Calculated properties

PBEsol run on RhFeNb6 in Pm-3 finished: Poisson's ratio (Hill) = 0.322, longitudinal wave velocity of the polycrystalline aggregate = 6.029 km/s, shear sound speed (polycrystalline) = 3.089 km/s, θ_D from the mean sound velocity = 407.1 K
LDA run on Cs3Cu2I in P4/mmm, on the lattice of Cs3Au2I finished: Poisson's ratio (Hill) = 0.291, longitudinal wave velocity of the polycrystalline aggregate = 2.367 km/s, shear sound speed (polycrystalline) = 1.285 km/s, θ_D from the mean sound velocity = 129.6 K
PBEsol run on cubic Laves phase Ir2La finished: Poisson's ratio (Hill) = 0.333, longitudinal wave velocity of the polycrystalline aggregate = 4.330 km/s, shear sound speed (polycrystalline) = 2.167 km/s, θ_D from the mean sound velocity = 273.2 K
HSE06 run on Mn7Co in Fm-3m (remark: not the ground state; doubtful) finished: Poisson's ratio (Hill) = 0.282, longitudinal wave velocity of the polycrystalline aggregate = 7.546 km/s, shear sound speed (polycrystalline) = 4.160 km/s, θ_D from the mean sound velocity = 636.6 K